## Sc-Zn compound ScZn$_2$ in Fd$\bar{3}$m, no. 227
LDA results
remark: doubtful: it includes the strain energy of another functional's geometry
energy relative to the P6/mmm structure: 18.49 meV/atom